Calculated properties

Within HSE, the (110) surface plane of Rb4HfTe4 (I-42m, no. 121) (15.7 Å thick film) is found to have an EA of 1.67 eV.
The (110) surface of HfZrO4 (I41/amd) (3.6 Å film) was studied in HSE, where its EA equals 1.75 eV.
Within GGA-PBEsol, the (11-20) surface plane of wurtzite CuH (7.1 Å thick film) is found to have an EA of 3.79 eV.
Within SCAN+rVV10, a freestanding sheet of HfSn3S5Se3 (Pm, no. 6) (1L nanosheet) is found to have an EA of 5.71 eV.
The (100) surface plane of Ag3AsS4 (I-42m, no. 121) (11.3 Å thick film) was studied in optPBE-vdW, where its EA equals 5.06 eV.
Within HSE, the (110) surface of Be2SeTe (I-42d) (9.5 Å film) is found to have an EA of 3.51 eV.
The (010) surface of Y3Sc2InN6 (Cmmm) (7.1 Å film) was studied in GAM, where its EA equals 2.20 eV.
Within r²SCAN, the (010) surface plane of Sc4N2Se3 (C2/m, no. 12) (7.3 Å thick film) is found to have an EA of 3.27 eV.
Within HISS+SOC, the (110) surface of half-Heusler TiIrAs (F-43m) (8.3 Å film) is found to have an EA of 3.93 eV.
The (010) surface plane of RbAgH2Br4 (I222, no. 23) (8.1 Å thick film) was studied in GGA-PBEsol, where its EA equals 2.77 eV.
Within HSE, the (001) surface plane of RbSbO2 (C2/c, no. 15) (4.7 Å thick film) is found to have an EA of 1.43 eV.
The (010) surface plane of Be2ZnSe3 (Cc, no. 9) (11.3 Å thick film) was studied in BEEF-vdW, where its EA equals 3.27 eV.
The (001) surface plane of orthorhombic inverse perovskite Sr3SiO (14.1 Å thick film) was studied in r²SCAN+D4, where its EA equals 1.54 eV.
The (100) surface plane of AlTiTaO6 (P42nm, no. 102) (6.9 Å thick film) was studied in HSE, where its EA equals 4.80 eV.
The (010) surface plane of ScNbO4 (C2/c, no. 15) (10.5 Å thick film) was studied in HISS (remark: doubtful: the cells may differ in a second way, such as a distortion that only some of them made, so their differences needn't come from the stated change), where its EA equals 2.45 eV.
Within MS1, a slab model of the (110) surface of CaSnO3 (≈12-Å-thick layer with the outermost Ca substituted by Pb, indices in the ordered crystal's lattice basis) is found to have an EA of 3.56 eV.
Within HSE12, a slab model of the (010) surface of MgTe (~14 Å thick) is found to have an EA of 2.97 eV.
Within HSE12s, the (11-20) surface plane of ZnAlAsSe (R3m, no. 160) (6.0 Å thick film) is found to have an EA of 4.32 eV.
The (110) surface of Fr2Te3 (Cmc21) (6.9 Å film) was studied in HSE, where its EA equals 2.41 eV.
The (110) surface plane of Ag2PbBr4 (C2/m, no. 12) (12.7 Å thick film) was studied in GGA-PBEsol, where its EA equals 4.03 eV.
Within WC, the (100) surface plane of KAuCl2 (C2/m, no. 12) (16.3 Å thick film) is found to have an EA of 2.76 eV.
A freestanding sheet of Sn3S4Se2 was studied in PBEsol+D3, where its EA equals 5.26 eV.
Within HSE, the (11-20) surface plane of BaZrP2 (R-3m, no. 166) (3.9 Å thick film) is found to have an EA of 2.47 eV.
The (010) surface plane of Ba3Mg2As4 (C2/m, no. 12) (4.5 Å thick film) was studied in HSEsol, where its EA equals 1.90 eV.
Within BEEF-vdW, the (11-20) surface plane of RaCd2P2 (P-3m1, no. 164) (6.6 Å thick film) is found to have an EA of 3.57 eV.
Within HISS+SOC, the (100) surface of CsZnInP2 (C2/m) (13.3 Å film) is found to have an EA of 2.54 eV.
Ge substituting for Sn in a sheet of Ac2SnAt2 (1 in 7) was studied in GGA-PBEsol, where its EA equals 4.07 eV.
The (010) surface plane of InAl2P3 (Cc, no. 9) (11.9 Å thick film) was studied in HISS, where its EA equals 3.96 eV.
When BeO (P63mc) is measured, the electron affinity is 1.5 eV. The (110) surface plane of zincblende BeO (5.4 Å thick film) was studied in HISS, where its EA equals 1.02 eV.
Within MS1, the (010) surface plane of ordered In0.2Ga0.2Al0.6As (Cm, no. 8) (8.1 Å thick film) is found to have an EA of 3.96 eV.
Within r²SCAN, the Pt_Hf⁰ defect (site 1 of 2) in a sheet of Hf3PtS8 (36-site supercell) is found to have an EA of 5.04 eV.
A freestanding sheet of NaAlP2Se6 (C2, no. 5) (2-layer slab) was studied in LDA, where its EA equals 4.23 eV.